First-principles data

formula; symmetry; system; method; remark; result
BaPt5; P6/mmm; Ag dopant on a Pt site (6-fold site), dopant: Ag, 10%; PBE+SOC; doubtful: the average over energy may be far from the value at the Fermi level itself, and can even change the other way; electronic density of states near the Fermi level (within about 0.4 eV) 0.726 states/eV per atom
rock salt CdSe; -; -; optB88-vdW; doubtful; electronic density of states near the Fermi level (within about 0.4 eV) 0.179 states/eV per atom
RhPtO4; Cmmm; -; PBEsol; -; electronic density of states near the Fermi level (within about 0.4 eV) 0.554 states/eV per atom
NbWS4; P-6m2; Cl substituting for S (next to 3 W), under +3% of biaxial strain in the (0001) plane, 6.25% Cl; LDA; -; electronic density of states near the Fermi level (within about 0.4 eV) 0.411 states/eV per atom
NbWS3Se; P3m1; Br dopant on a S site (site 3 of 3), dopant: Br, 8.33%; vdW-DF; -; electronic density of states near the Fermi level (within about 0.4 eV) 0.473 states/eV per atom
TaWS2Se2; P3m1; Cl dopant on a S site (next to 3 W), 1-in-8 replacement; LDA; -; electronic density of states near the Fermi level (within about 0.4 eV) 0.366 states/eV per atom
Pt6LiPd3; Pm; -; LDA; -; electronic density of states near the Fermi level (within about 0.4 eV) 1.169 states/eV per atom
W2MoGe2Si4; Cm; Sb substituting for Ge (next to 1 Mo, 5 Si and 4 W), 1 in 6; PBE; -; electronic density of states near the Fermi level (within about 0.4 eV) 0.200 states/eV per atom
orthorhombic IrSi; -; As dopant on a Si site, 1-in-16 replacement; r2SCAN; doubtful; electronic density of states near the Fermi level (within about 0.4 eV) 0.357 states/eV per atom
HfZr2TiN4; Cmmm; C dopant on a N site (next to 2 Hf, 2 Ti and 2 Zr), dopant: C, 25%; PBEsol; -; electronic density of states near the Fermi level (within about 0.4 eV) 0.323 states/eV per atom
AuLiZn2; Fm-3m; -; PBEsol; -; electronic density of states near the Fermi level (within about 0.4 eV) 0.256 states/eV per atom
Ba3HfNb2O9; P4/mmm; -; vdW-DF-C09; -; electronic density of states near the Fermi level (within about 0.4 eV) 0.177 states/eV per atom
PdNiSi; Cm; -; PBE; -; electronic density of states near the Fermi level (within about 0.4 eV) 0.266 states/eV per atom
SnGeSi; P3m1; -; r²SCAN+D3(BJ); -; electronic density of states near the Fermi level (within about 0.4 eV) 0.046 states/eV per atom
Mg4AgAu3; Im-3m; -; PBEsol; -; "electronic density of states near the Fermi level (within about 0.4 eV) 0.286 states/eV per atom; maximum zone-centre vibrational frequency of the computational cell 264.0 1/cm; mixing enthalpy with respect to Pm-3m MgAu and Pm-3m MgAg -5.330 meV atom⁻¹"
Si2CGe; P-4m2; As dopant on a Ge site, 1-in-8 replacement; LDA; -; electronic density of states near the Fermi level (within about 0.4 eV) 0.128 states/eV per atom